DFT results

[transition-state theory on ωB97M-V//r²SCAN+rVV10] a-SiO2 slab with 4.1 surface OH per nm², reaction [C4H9O3P]H* + Ru(EtCp)2 → [C4H9O3P]Ru(EtCp)* + EtCpH (Ru(EtCp)2 = bis(ethylcyclopentadienyl)ruthenium) at a full inhibitor layer of butylphosphonic acid (bound by BuPO3H2 + OH* → PC4H10O3* + H2O; 3.4 per nm²), in-plane cell area 1.45 nm², pressure of the gas 10 Pa (remark: not checked against measurements; an upper limit; from a constrained structure, not a true saddle; one patch of a glass that a learned potential made; the slab has a lower form; with estimated vibrations): Arrhenius activation energy of the reaction from the adsorbed state (250 °C) = 3.03 eV, log10 of the rate constant of the reaction from the adsorbed state in s⁻¹ (250 °C) = -18.1, log10 of the reverse rate constant in s⁻¹ (250 °C) = -0.2, log10 of the reaction probability per collision (250 °C) = -29.1